Calculated properties

## 4H-SiC in P63mc, Si on C's site next to Si on C's site, in its lowest form at each charge
r2SCAN meta-GGA results
remark: not checked against measurements
min eig(P_ij), elastic dipole tensor, q = +2, E_F − E_VBM = 0 (positive for expansion): 17.5 eV
intermediate principal component of the defect elastic dipole in charge state +2, Fermi energy at the valence-band maximum, positive for a defect that expands the host: 45.9 eV
largest principal value of the elastic dipole tensor in charge state +2 with the Fermi level at the VBM (positive for lattice expansion): 52.9 eV

## monoclinic HfO2 in P21/c, No. 14, nitrogen substitutional on oxygen adjacent to a tin substitutional on hafnium, most stable geometry for each charge state
HSE06 hybrid DFT results
remark: not checked against measurements
min eig(P_ij), elastic dipole tensor, q = +1, E_F − E_VBM = 0 (positive for expansion): -2.8 eV
intermediate principal component of the defect elastic dipole in charge state +1, Fermi energy at the valence-band maximum, positive for a defect that expands the host: 0.6 eV
largest principal value of the elastic dipole tensor in charge state +1 with the Fermi level at the VBM (positive for lattice expansion): 13.5 eV

## bixbyite In2O3, gallium substitutional on indium adjacent to fluorine at an interstitial site, most stable geometry for each charge state
DD-r2SCAN results
remark: not checked against measurements
min eig(P_ij), elastic dipole tensor, q = -1, E_F − E_VBM = 0 (positive for expansion): -6.0 eV
intermediate principal component of the defect elastic dipole in charge state -1, Fermi energy at the valence-band maximum, positive for a defect that expands the host: -1.5 eV
largest principal value of the elastic dipole tensor in charge state -1 with the Fermi level at the VBM (positive for lattice expansion): 0.8 eV

## diamond-cubic Ge in Fd-3m, As on Ge's site next to Sb on Ge's site, in its lowest form at each charge
r2SCAN meta-GGA results
remark: the pair may not be bound
min eig(P_ij), elastic dipole tensor, q = +2, E_F − E_VBM = 0 (positive for expansion): 7.6 eV
intermediate principal component of the defect elastic dipole in charge state +2, Fermi energy at the valence-band maximum, positive for a defect that expands the host: 7.9 eV
largest principal value of the elastic dipole tensor in charge state +2 with the Fermi level at the VBM (positive for lattice expansion): 7.9 eV

## hexagonal La2O3, zirconium substitutional on lanthanum adjacent to a lanthanum vacancy, most stable geometry for each charge state
DD-r2SCAN results
remark: the supercell may bias an open shell's anisotropy; not checked against measurements
min eig(P_ij), elastic dipole tensor, q = -3, E_F − E_VBM = 0 (positive for expansion): -0.2 eV
intermediate principal component of the defect elastic dipole in charge state -3, Fermi energy at the valence-band maximum, positive for a defect that expands the host: 7.0 eV
largest principal value of the elastic dipole tensor in charge state -3 with the Fermi level at the VBM (positive for lattice expansion): 8.2 eV